Simulation summary

zinc-blende SiGe [F-43m], interstitial H, an ordered alloy, net spin 1 μB at charge 0 and 0 μB at charge -1; DD-r2SCAN (remark: one charge is never the lowest (negative U)); (0/-1) CTL above the VBM: 0.19 eV; (0/-1) CTL below the CBM: 0.91 eV
NH2/NH-terminated β-Si3N4(0001) (6.0 and 6.0 nm⁻², respectively), etch step (*N)2SiF2 + H2O(g) → (*N)SiF2(OH) + *NH (H2O breaking the Si-N back bond; once the site has reacted with 1 HF; the site also has a dative bond to *NH2), 1.50 nm² surface cell; HSE06-D3(BJ)//r2SCAN+rVV10 (remark: not checked against measurements); adsorption energy of the unreacted molecule (negative = exothermic): -0.55 eV; reaction energy ΔEr from the isolated reactants to the product: -0.54 eV
reaction MoCp(CO)2(NO)* → MoCp(CO)(NO)* + CO* on Mo(321); rev-vdW-DF2 (remark: this method missed its lab check; the barrier may be too low, as DFT didn't follow the whole path; it probably has a faster way to split); Ea from the adsorbed reactant: 0.49 eV; ETS relative to the gas-phase reactant: -5.82 eV
gaseous RhCp(CO)(CNMe), name: carbonyl(cyclopentadienyl)(methyl isocyanide)rhodium; ωB97X-D3(BJ); shortest Rh–C bond length (central atom to ligand): 1.843 Å; longest Rh–C distance from the central atom to a ligand: 2.301 Å; θ_C-Rh-C: 90 deg; minimum C–Rh–Cp angle: 133 deg; widest angle at rhodium between carbon and a cyclopentadienyl ring centroid: 137 deg
initially bare RuAl(110), after adsorbing 1.0 Br per nm², removal of one surface atom as Ru(g), 1.00 nm² cell; rev-vdW-DF2//r2SCAN+rVV10 (remark: not checked against measurements; an upper bound; r2SCAN+rVV10's magnetism here may be an artefact); removal energy of the most easily removed site found, with surface species providing any ligands: 7.63 eV
reaction CHCHCHCCHO* + O* → CHCHCHCCO* + OH* on the Cu(111) surface; optB88-vdW//rev-vdW-DF2 (remark: the same calculation in rev-vdW-DF2 missed its lab check); transition-state energy relative to the separately adsorbed reactants: 1.42 eV
single Re atom on freestanding 1H-phase MoS2 monolayer with both S atoms removed from each of two neighbouring columns; RPBE on r2SCAN+rVV10 geometries (remark: not checked against measurements; a trap on the path costs more to leave; leaving the opening costs more); permeation barrier across the sheet, referenced to the landing site: 1.75 eV
gaseous Sb(NH2)3, name: triamidoantimony; CCSD(T)//ωB97X-D3(BJ) (remark: not checked against measurements); first vertical ionization energy: 8.81 eV; adiabatic ionization energy (AIE): 8.22 eV
dehydrated a-SiO2 surface carrying free OH groups (1.4 per nm²) alongside strained, exposed Si atoms, surface Si atom (bonded to 4 O, and to S of the adsorbate; 1.5 Å below the adsorbate-free surface's top heavy atom) beside intact adsorbed H2S, adsorbate coverage of 0.69 per nm²; PBEsol ΔSCF on r2SCAN+rVV10 geometries (remark: its lab check passed, but had no case like this; one small patch, and a learned potential made the glass; the surface is metastable, as it has a lower form); binding energy Eb of the silicon 2p3/2 level with respect to the vacuum level of the surface without adsorbates (calibrated to one measured line): 109.24 eV; ΔBE(Si 2p3/2) vs. the substrate peak: 0.67 eV
amorphous HfO2 film on amorphous InGaZn4O7, model's 2 O atoms bonded to two Zn, one Ga and one Hf in the amorphous InGaZn4O7 in a stack; PBEsol on HSE06 geometries (remark: atoms' shifts narrowly missed their lab check; one small model of the interface); mean initial-state O 1s BE shift vs. the mean line inside the a-InGaZn4O7: 0.00 eV; lowest initial-state contribution to the oxygen 1s chemical shift from the mean peak position inside the amorphous InGaZn4O7: -0.05 eV; maximum initial-state O 1s binding energy minus the corresponding average inside the amorphous InGaZn4O7: 0.06 eV
ordered Ga0.125Al0.875N [Cm], Co at an interstitial site, ordered alloy; HSE06; nearest-neighbour distance dNN of Co (neighbour: N), charge +3: 2.00 Å; nearest-neighbour distance dNN of Co (neighbour: N), charge +2: 2.01 Å; nearest-neighbour distance dNN of Co (neighbour: N), charge +1: 2.08 Å; nearest-neighbour distance dNN of Co (neighbour: N), charge 0: 1.86 Å; nearest-neighbour distance dNN of Co (neighbour: N), charge -1: 1.90 Å
P42/nmc tetragonal ZrO2 containing 6.25% silicon and 6.25% tin on the metal sites, 0 GPa, Zr28Si2Sn2O64 quasirandom supercell, single configuration; HSE06 (remark: the same calculation in r2SCAN+rVV10 missed its lab check; the tetragonal cell is distorted, and is tetragonal only on average; the cell is held, and may deform if free); average clamped static dielectric constant: 37.2; lowest principal static dielectric constant at constant strain: 18.4; ε2^S (static, ε1^S ≤ ε2^S ≤ ε3^S, principal values): 41.2; maximum principal value of the clamped static dielectric tensor (constant strain): 52.0